DFT results

formula  space group  system  functional  remark  substitution energy [eV]
SrB2F8  C2/m  Zn substituting for B, 1 in 8  LDA  doubtful: it includes the strain energy of another functional's geometry  6.68